Within DFT-r2SCAN, Au4Ca3Mg (P4/mmm) is found to have a permittivity at 633 nm (ε1) of -8.1 and a permittivity at 633 nm (ε2) of 11. Within DFT-r2SCAN, GeHf4Se5 (C2/m) is found to have a permittivity at 633 nm (ε1) of 6.7 and a permittivity at 633 nm (ε2) of 11. Within DFT-r2SCAN, AlNi2Sc (P6_3/mmc) is found to have a permittivity at 633 nm (ε1) of 1.9 and a permittivity at 633 nm (ε2) of 15. ordered Sr0.5Ca0.5Sn (Pmc2_1) was studied in DFT-r2SCAN, where its permittivity at 633 nm (ε1) equals 18 and its permittivity at 633 nm (ε2) equals 19. Within DFT-r2SCAN, Ag3Au2Pd2 (C2/m) is found to have a permittivity at 633 nm (ε1) of -7.4 and a permittivity at 633 nm (ε2) of 14. Within DFT-r2SCAN, V8Ga (Fmmm) is found to have a permittivity at 633 nm (ε1) of 0.42 and a permittivity at 633 nm (ε2) of 25. Within DFT-r2SCAN, ScNi2Sn (P63/mmc) is found to have a permittivity at 633 nm (ε1) of 8.4 and a permittivity at 633 nm (ε2) of 19. Ir2Nb3Pt (P4/mmm) was studied in DFT-r2SCAN, where its permittivity at 633 nm (ε1) equals 3.3 and its permittivity at 633 nm (ε2) equals 30. Within DFT-r2SCAN, Al4CuIr3Y2 (P-4m2) is found to have a permittivity at 633 nm (ε1) of -5.9 and a permittivity at 633 nm (ε2) of 16. Within DFT-r2SCAN, Cu3GaY3 (C2/m) is found to have a permittivity at 633 nm (ε1) of -8.9 and a permittivity at 633 nm (ε2) of 13. GeLa6Zn5 (Cmmm) was studied in DFT-r2SCAN, where its permittivity at 633 nm (ε1) equals -6.5 and its permittivity at 633 nm (ε2) equals 22. Within DFT-r2SCAN, Al2Sn2Sr (I4/mmm) is found to have a permittivity at 633 nm (ε1) of 20 and a permittivity at 633 nm (ε2) of 22. Within DFT-r2SCAN, GaGe2La (P4/mmm) is found to have a permittivity at 633 nm (ε1) of -23 and a permittivity at 633 nm (ε2) of 20. Within DFT-r2SCAN, V4Cr3 (R-3m) is found to have a permittivity at 633 nm (ε1) of -0.16 and a permittivity at 633 nm (ε2) of 32. TiWZr (Imma) was studied in DFT-r2SCAN, where its permittivity at 633 nm (ε1) equals 6.2 and its permittivity at 633 nm (ε2) equals 27. Within DFT-r2SCAN, Pt2Sc (I4_1/amd) is found to have a permittivity at 633 nm (ε1) of 9.4 and a permittivity at 633 nm (ε2) of 24.